H-covered Si(110) (one H on each first-layer Si) after incorporating 4.8 HF units per nm² of surface, recoil ejection of SiF3 from the surface, kick along the outward normal to the group SiF3 as a whole, which has 1 Si-Si bond to the surface and whose Si lies 1.43 Å below the highest atom, 1.25 nm² cell at 0 K, one trajectory after a recoil of 5.905 eV / r2SCAN molecular dynamics / pull-back force on SiF3 at 14.8 fs: 1.77 eV/Å / pull-back force on SiF3 at 29.8 fs: 2.06 eV/Å / pull-back force on SiF3 at 46.3 fs: 2.13 eV/Å / pull-back force on SiF3 at 65.8 fs: 1.97 eV/Å / pull-back force on SiF3 at 91.3 fs: 1.69 eV/Å / pull-back force on SiF3 at 125.8 fs: 1.62 eV/Å